DFT results

Task: estimate the RPBE result for Ba1 O3 Sr2 (P-3m1, #164) (-3% uniaxial strain along [0001], other dimensions held).
Answer: E(ε) − E(0) 7.683 meV/atom and stress along the uniaxial loading direction (positive for tension) -4.236 GPa

Q: What does MACE-MPA-0 (machine-learned potential) give for Al10 Mo1 W1 (P312, #149) (+2% uniaxial strain along [11-20])?
A: The E(ε) − E(0) is 3.563 meV/atom and the stress along the uniaxial loading direction (positive for tension) is 3.751 GPa.

Q: What does PET-OMAD-S (machine-learned potential) give for N6 Nb1 Ta5 (P-6, #174) (+1.2% uniaxial strain along [11-20])?
A: The E(ε) − E(0) is 1.825 meV/atom and the stress along the uniaxial loading direction (positive for tension) is 4.519 GPa.

Task: estimate the PET-OMat-S (machine-learned potential) result for La1 Rh3 (R-3m, #166) (-2% uniaxial strain along [11-20]).
Answer: E(ε) − E(0) 3.083 meV/atom and stress along the uniaxial loading direction (positive for tension) -2.808 GPa

Task: estimate the MACE-MPA-0 (machine-learned potential) result for Cd1 S2 Zn1 (Cm, #8) (+0.5% uniaxial strain along [001]).
Answer: E(ε) − E(0) 0.117 meV/atom and stress along the uniaxial loading direction (positive for tension) 0.328 GPa

Task: estimate the DFT-PBE result for CsGaS2-mC16 (C2/c) (-1.2% biaxial strain in the (001) plane).
Answer: E(ε) − E(0) 1.020 meV/atom and mean in-plane stress (negative in compression) -0.280 GPa

Q: What does Tersoff (force field) give for Ge3 Si1 (P3m1, #156) (+2% biaxial strain in the (0001) plane)?
A: The E(ε) − E(0) is 10.14 meV/atom and the mean in-plane stress (negative in compression) is 3.587 GPa.

Q: What does PET-OMAD-S+D3(BJ) (machine-learned potential) give for Mg1 O2 Zn1 (Cm, #8) (-0.75% biaxial strain in the (001) plane)?
A: The E(ε) − E(0) is 0.656 meV/atom and the mean in-plane stress (negative in compression) is -1.243 GPa.